Computed values

crystal, space group, case, functional, remark, result
amorphous Al2O3 with 7.2 F per nm², -, "C atom (bonded to H and 2 O) of intact adsorbed HCOOH, coverage 0.90 per nm²", PBEsol ΔSCF on r2SCAN+rVV10 geometries, "not checked against measurements; one small patch, and a learned potential made the glass; the surface is metastable, as it has a lower form; less sure, as electrons probably drifted into a level that the hole pulls down", core-level C 1s binding-energy shift (relative to C bonded to H and 2 O in gaseous HCOOH) 0.80 eV
otherwise H-covered Si(110), -, "band of the antisymmetric stretch of H bonded to two Si (one mode per cell) at the reacting site after the step SiH2Cl* → SiH* + HCl(g) (at two bonded surface atoms (Ge-SiH2Cl and Ge-H)), 1.3 nm² cell", r2SCAN+rVV10, the product may have lower forms, harmonic wavenumber 1597 cm-1; harmonic wavenumber with D in place of H 1130 cm-1
a-InZnO (In:Zn = 1:1), -, "O atom (bonded to 1 In and 2 Zn; 2.22 Å from the defect) at an O vacancy (charge +2; the missing O was bonded to 3 In and 2 Zn; nearest metals In at 2.0 Å, In at 2.4 Å, Zn at 2.5 Å, Zn at 2.7 Å and In at 2.7 Å)", LAK on r2SCAN geometries, such values missed their lab check; a learned potential made the glass, quadrupole coupling C_Q of ¹⁷O 3.80 MHz
gas-phase dissociation In(MeCp)Me2⁻ (rearranged) → InMe2 + MeCp⁻, -, -, ωB97M-V//ωB97X-D3(BJ), not checked against measurements, dissociation energy at 0 K 1.42 eV
SiH2Cl adsorbed on the Si-terminated (111) face of C54-type TiSi2 after preadsorption of 8.8 Br atoms per nm², -, 1.36 nm² surface supercell, r2SCAN+rVV10//rev-vdW-DF2, the same calculation in rev-vdW-DF2 missed its lab check on clean surfaces; the surface itself rearranges; the layer has a lower arrangement that the search missed; the search may have missed a lower arrangement of the layer; may include a further rebuilding of the surface; the layer is metastable, "formation energy (against SiH4(g), HCl(g) and H2(g)) -0.56 eV; change in adsorption energy from the clean surface (positive if weaker) 0.78 eV"
the gas-phase dissociative electron attachment e⁻ + MoCp(allyl)(CO)2 → MoCp(CO)2 + allyl⁻, -, -, PBE0-D3(BJ)//ωB97X-D3(BJ), not checked against measurements, thermochemical threshold energy at 0 K 2.95 eV
"thermal ALD of Mo on Mo(110) from MoHCp(CO)3, then CH3CH2I, then H2", -, "doses: 10 Pa for 2 s then 100 Pa for 10 s then 100 Pa for 10 s, with 5 s purges", a mean-field microkinetic model on r2SCAN+rVV10//rev-vdW-DF2 (worse than guessing on published processes), "this model missed its lab check; the model has no sink for the precursor's carbon, so any that stays limits growth; no growth of Mo, with solid C favoured; that may be false, as this functional puts deposition too far uphill", net Mo growth per cycle (100 °C) 0.00 atoms/nm²
gaseous ScCl2(OiPr)⁻, -, "doublet, anion of: dichloro(isopropoxo)scandium", ωB97X-D3(BJ), -, Hirshfeld charge on the Sc atom 0.22 e; Hirshfeld charge on each Cl atom -0.42 e; Hirshfeld charge on the isopropoxo ligand -0.39 e; Hirshfeld spin population on the Sc atom 0.93; Hirshfeld spin population on each Cl atom 0.02; Hirshfeld spin population on the isopropoxo ligand 0.03
"amorphous mixed oxide of indium, gallium and zinc in the atomic proportions 1:1:2", -, "O atom (bonded to 3 In and 1 Zn at 2.07 to 2.24 Å), pristine structure from quench run 5", HSE06 on r2SCAN geometries, such values missed their lab check; a learned potential made the glass, quadrupole coupling C_Q of ¹⁷O -2.71 MHz
"*CH3CHC → *CH2CHC + *H on t-MoSi2(112) (tetragonal phase, Si-terminated)", -, -, harmonic transition-state theory on optB88-vdW//rev-vdW-DF2, the same calculation in rev-vdW-DF2 missed its lab check on barriers; the surface itself rearranges, log10 of the forward rate constant in s⁻¹ (200 °C) 7.7; log10 of the forward rate constant in s⁻¹ (300 °C) 8.6; log10 of the forward rate constant in s⁻¹ (400 °C) 9.3
aqueous-phase reaction between HF and GeH2(GeH3)2 forming GeHF(GeH3)2 and H2, -, "1 mol dm⁻³ in pure water, undissociated forms, no explicit solvent", ωB97M-V/C-PCM//B3LYP-D4, checked against only a few measurements, Gibbs energy of reaction at 25 °C -24.4 kJ/mol
"methylated amorphous SiO2 (a model of SiOCH), with 2.8 Si-CH3 and 1.4 OH per nm²", -, "butyltrihydroxysilane adsorbed, 1.45 nm² cell", r2SCAN+rVV10, not checked against measurements; one patch of a glass that a learned potential made; the slab may have a lower form, molecular adsorption energy (negative if bound) -1.12 eV
SiF2CH3* fragmentation step giving CH3* + SiF2* on a CoSi(100) slab with an Co/Si mixed termination, -, -, rev-vdW-DF2, this method missed its lab check, activation barrier from the adsorbed reactant 0.75 eV
a-InGaO (In:Ga = 2:1), -, "O atom (bonded to 2 In and 2 Ga; 3.63 Å from the defect) at an O vacancy holding two H (charge +2; as one H on metal and a hydroxyl; the missing O was bonded to 3 In and 1 Ga; nearest metals In at 2.1 Å, Ga at 2.1 Å, In at 2.4 Å, In at 2.6 Å and In at 3.3 Å)", r²SCAN, "not checked against measurements; a learned potential made the glass; without the cell's charged background, about 0.2 eV higher per unit of positive charge; with the core hole its sign may differ", initial-state O 1s binding-energy shift (relative to its element's mean in the defect-free film) 0.95 eV; initial-state O 1s binding-energy shift (relative to the same atom without the defect) 0.07 eV
the gas-phase reaction W(OiPr)6 → W(OH)(OiPr)5 + propene, -, -, PBE0-D3(BJ), not checked against measurements, reaction enthalpy at 298 K 84.8 kJ/mol; reaction entropy at 298 K and 1 bar 211 J/(mol K)
cyclo[C(CCH2)CHCHCHCH]* → cyclo[C(CCH)CHCHCHCH]* + H* on Al/Ir-terminated IrAl(110), -, -, RPBE//rev-vdW-DF2, not checked against measurements, reaction energy (each species adsorbed separately) -0.13 eV
bare β-Si3N4 (0001) surface, -, "Hf atom (in C9H24HfN3; bonded to 3 N, H and 2 C, and to N of the surface) of the adsorbed product of the step Hf(NEtMe)4 → Hf(NEtMe)3* + NEtMe*, surface coverage 0.67 nm⁻²", r2SCAN on r2SCAN+rVV10 geometries, "the surface is metastable, as it has a lower form; the product may have lower forms", Bader charge of Hf (ground state) 2.31 e
bare Ru(0001), -, "reaction Hf(NMe2)4 → C8H23HfN4* + H* (by C-H scission; Hf(NMe2)4 = tetrakis(dimethylamido)hafnium) at a full inhibitor layer of ethanethiol (bound by EtSH → C2H5S* + ½ H2; 6.3 per nm²), less one molecule per cell,, 1.57 nm² cell, gas at 10 Pa", transition-state theory on rev-vdW-DF2//r2SCAN+rVV10, not checked against measurements; with estimated vibrations, Arrhenius activation energy of the reaction from the adsorbed state (250 °C) 1.68 eV; log10 of the rate constant of the reaction from the adsorbed state in s⁻¹ (250 °C) -7.6; log10 of the reaction probability per collision (250 °C) -22.5
monoclinic ZrO2, P21/c, "Mo on Zr's site, net spin 0 μB at charge +2 and 1 μB at charge +1", HSE06, such values missed their lab check, emission width at 0 K (electron capture at charge +2) 0.57 eV
iridium (Ir), Fm-3m, "shear plane (110), shear direction [1-10], remaining stresses zero", GGA-PBEsol, the same calculation in r2SCAN missed its lab check; in r2SCAN an instability sets in before the peak, ideal shear strength (first peak of the true stress) 33.1 GPa
neutral loss of CF3 on electron ionization of gas-phase CF3OCHF2 (giving rearranged CHF2O⁺ + 2e⁻), -, parent molecule: difluoromethyl trifluoromethyl ether, CCSD(T)//ωB97X-D3(BJ), -, thermochemical threshold energy at 0 K 11.86 eV
gaseous MoCpCl(CO)2, -, name: dicarbonylchloro(cyclopentadienyl)molybdenum, binary-encounter-Bethe (BEB) theory on Hartree-Fock orbitals with an ωB97M-V threshold, not checked against measurements; Hartree-Fock's electronic state may differ from DFT's; a ground state's spin is unsure, "electron-impact ionization rate coefficient (Maxwellian electrons, kT = 2 eV) 9.2e-16 m³/s; electron-impact ionization rate coefficient (Maxwellian electrons, kT = 3 eV) 5.8e-15 m³/s; electron-impact ionization rate coefficient (Maxwellian electrons, kT = 5 eV) 3.2e-14 m³/s; electron-impact ionization rate coefficient (Maxwellian electrons, kT = 10 eV) 1.6e-13 m³/s"
a-InGaZnO4 with 6.9 OH/nm², -, "reaction O-Sn(OMe)3* + H2O → O-Sn(OH)(OMe)2* + MeOH (co-reactant's ligand exchange; following O-H* + Sn(OMe)4 → O-Sn(OMe)3* + MeOH; the grafted Sn is bonded to one O and one OH of the surface), surface cell area 1.16 nm²", RPBE//r2SCAN+rVV10, not checked against measurements; one patch of a glass that a learned potential made, "adsorption energy before reaction (negative if bound) -0.27 eV; reaction energy (from the separated reactants to the separated products) -0.16 eV; reaction energy (from the separated reactants to the separated products, at the best site found) -0.08 eV; reaction energy (from the separated reactants to the adsorbed products, before desorption) -0.28 eV; desorption energy of the gaseous product 0.12 eV"
"Zn and Hf co-doped wurtzite AlN (16.7% and 16.7% of cation sites, respectively)", -, "zero external stress, random alloy modelled by one Al32Zn8Hf8N48 SQS", r2SCAN+rVV10, -, mean Born effective charge of Al (perpendicular to c) 2.63 e; mean Born effective charge of Al (along c) 2.76 e; mean Born effective charge of Zn (perpendicular to c) 1.83 e; mean Born effective charge of Zn (along c) 1.96 e; mean Born effective charge of Hf (perpendicular to c) 3.62 e; mean Born effective charge of Hf (along c) 4.10 e